First-principles data

RPBE ΔSCF on r²SCAN+rVV10 geometries predicts that a C atom (bonded to 3 H and Al) of intact adsorbed AlMe2(OiPr) on bare (010) surface of NiSi (space group Pnma, b < a and b < c) (θ = 0.44 nm⁻²) (remark: its lab check passed, but had no case like this; the thin slab distorts; the surface is metastable, as it has a lower form; at best metastable, as a reacted form is lower) has a C 1s core-level binding energy (CLBE, Fermi-level reference, aligned to one measured peak) of 283.52 eV.
r²SCAN ΔSCF on r²SCAN+rVV10 geometries gives a C atom (bonded to 2 H, N and C; one of 8 alike) of intact adsorbed Hf(NEt2)4 on am-Al2O3 with a surface OH concentration of 7.2 per nm² (θ = 0.45 nm⁻²) (remark: its lab check passed, but had no case like this; one small patch, and a learned potential made the glass; the surface is metastable, as it has a lower form; at best metastable, as a reacted form is lower) a C 1s core ionization energy (relative to the vacuum level of the surface with no adsorbate, calibrated using one experimental peak) of 289.82 eV.
r²SCAN ΔSCF on r²SCAN+rVV10 geometries gives a C atom (in a molecule with no bond to the surface; bonded to 3 H and C; one of 6 alike) of intact adsorbed W(NtBu)2(NMe2)2 on (101)-oriented α-cristobalite SiO2 with surface concentrations of 2.4 × 10¹⁴ OSi(CH3)3/cm² and 2.4 × 10¹⁴ OH/cm² (θ = 0.61 nm⁻²) (remark: its lab check passed, but had no case like this; one of several forms of this termination) a C 1s core ionization energy (relative to the vacuum level of the surface with no adsorbate, calibrated using one experimental peak) of 289.23 eV.
r²SCAN ΔSCF on r²SCAN+rVV10 geometries gives a C atom (in C5O5W; bonded to O and W, and to 2 Ru of the surface) of the adsorbed product of the step W(CO)6 → W(CO)5* + CO* on bare Ru(0001) surface (θ = 0.99 nm⁻²) (remark: its lab check passed, but had no case like this; the product may have lower forms) a C 1s core-level binding energy (CLBE, Fermi-level reference, aligned to one measured peak) of 285.41 eV.
PBEsol ΔSCF on r²SCAN+rVV10 geometries predicts that a C atom (bonded to H and 2 C; one of 5 alike) of intact adsorbed benzaldehyde on hydroxylated monoclinic ZrO2(-111) surface (4.5 bridging OH/nm²) (θ = 0.75 nm⁻²) (remark: its lab check passed, but had no case like this; a bond of the surface opens) has a C 1s core ionization energy (relative to the vacuum level of the surface with no adsorbate, calibrated using one experimental peak) of 289.55 eV.
LAK ΔSCF on r²SCAN geometries gives an added C atom (bonded to 6 Ti at 2.05 to 2.10 Å; 1.1 Å into the electrode from the electrode's outer plane that the polarization points towards) at C on N's site (1.1 Å into the electrode from the electrode's outer plane that the polarization points towards) in a stack of orthorhombic Hf0.5Zr0.5O2 between TiN(111) electrodes with 5.6 more O per nm² (remark: atoms' shifts narrowly missed their lab check; one small model of the interface; the oxide has a head-to-head domain wall) a C 1s XPS peak position in binding energy (E_F = 0, calibrated to one measured peak) of 282.48 eV.
r²SCAN ΔSCF on r²SCAN+rVV10 geometries predicts that a C atom (bonded to 3 H and C; one of 6 alike) of intact adsorbed W(NtBu)2(NMe2)2 on bare Ir(111) (coverage 0.63 per nm²) (remark: its lab check passed, but had no case like this; a charge-transfer final state, so the main line may lie higher) has a C 1s core-level binding energy (CLBE, Fermi-level reference, aligned to one measured peak) of 284.83 eV.
PBEsol ΔSCF on r²SCAN+rVV10 geometries gives a C atom (in C2H6N; bonded to 3 H and N; one of 2 alike) of the adsorbed product of the step Hf(NMe2)3* → Hf(NMe2)2* + NMe2* (earlier: Hf(NMe2)4 dissociates at its bond to NMe2) on clean (100) surface of germanium with p(2×2) ordering of buckled dimers (θ = 0.78 nm⁻²) (remark: its lab check passed, but had no case like this; the product may have lower forms) a C 1s core ionization energy (relative to the vacuum level of the surface with no adsorbate, calibrated using one experimental peak) of 290.06 eV.
HSE06 ΔSCF on r²SCAN+rVV10 geometries gives a C atom (bonded to 2 C and F) of intact adsorbed hexafluorobutadiene on clean AlN(10-10) slab (θ = 1.08 nm⁻²) (remark: its lab check passed, but had no case like this; at best metastable, as a reacted form is lower; less sure, as electrons probably drifted into a level that the hole pulls down) a C 1s core ionization energy (relative to the vacuum level of the surface with no adsorbate, calibrated using one experimental peak) of 292.48 eV.
HSE06 ΔSCF on r²SCAN+rVV10 geometries predicts that a C atom (in C2H6Al; bonded to 3 H and Al) of reacted AlMe3 (split into C2H6Al (on Ga and O) and CH3 (on Ga)) on bare (010)-oriented β-Ga2O3 surface (θ = 0.73 nm⁻²) (remark: its lab check passed, but had no case like this; the surface is metastable, as it has a lower form; other products may be lower) has a C 1s core ionization energy (relative to the vacuum level of the surface with no adsorbate, calibrated using one experimental peak) of 289.51 eV.
r²SCAN ΔSCF on r²SCAN+rVV10 geometries predicts that a C atom (bonded to 3 H and N; one of 4 alike) of intact adsorbed SiMe2(NMe2)2 on amorphous HfO2 with 6.7 F per nm² (coverage 0.84 per nm²) (remark: its lab check passed, but had no case like this; one small patch, and a learned potential made the glass; the surface is metastable, as it has a lower form) has a C 1s core ionization energy (relative to the vacuum level of the surface with no adsorbate, calibrated using one experimental peak) of 291.72 eV.
RPBE ΔSCF on r²SCAN+rVV10 geometries gives a C atom (bonded to 3 H and In; one of 3 alike) of intact adsorbed InMe3 on CoSi2(111) (bare, Si-Co-Si termination) (θ = 0.91 nm⁻²) (remark: its lab check passed, but had no case like this; at best metastable, as a reacted form is lower) a C 1s core-level binding energy (CLBE, Fermi-level reference, aligned to one measured peak) of 282.00 eV.
PBEsol ΔSCF on r²SCAN+rVV10 geometries gives a C atom (in C11H19O2; bonded to 4 C; one of 2 alike) of reacted 2,2,6,6-tetramethyl-3,5-heptanedione (enol) (split into C11H19O2 (on Cu) and H (on O)) on bare Cu2O(111) (coverage 0.81 per nm²) (remark: its lab check passed, but had no case like this; another termination may be more stable; the surface is metastable, as it has a lower form; includes a rearrangement of the slab; other products may be lower) a C 1s core ionization energy (relative to the vacuum level of the surface with no adsorbate, calibrated using one experimental peak) of 290.67 eV.
RPBE ΔSCF on r²SCAN+rVV10 geometries gives a C atom (bonded to O and 2 C, and to Pd of the surface; C-O 1.35 Å, C-C 1.43 to 1.52 Å, C-surface Pd 2.16 Å) of intact adsorbed hexafluoroacetylacetone (enol) on bare Pd(111) surface (θ = 0.95 nm⁻²) (remark: its lab check passed, but had no case like this) a C 1s core-level binding energy (CLBE, Fermi-level reference, aligned to one measured peak) of 285.87 eV.
HSE06 ΔSCF on r²SCAN+rVV10 geometries predicts that a C atom (bonded to 3 H and O) of intact adsorbed MeOH on chlorinated rutile TiO2(110), with 2.6 terminal Cl and 2.6 bridging Cl per nm² (θ = 0.87 nm⁻²) (remark: its lab check passed, but had no case like this) has a C 1s core ionization energy (relative to the vacuum level of the surface with no adsorbate, calibrated using one experimental peak) of 292.69 eV.
PBEsol ΔSCF on r²SCAN+rVV10 geometries predicts that a C atom (bonded to 3 H and C; one of 2 alike) of intact adsorbed ZnEt2 on amorphous InGaZnO4 with 6.9 OH per nm² (coverage 0.43 per nm²) (remark: its lab check passed, but had no case like this; one small patch, and a learned potential made the glass; the surface is metastable, as it has a lower form) has a C 1s core ionization energy (relative to the vacuum level of the surface with no adsorbate, calibrated using one experimental peak) of 289.05 eV.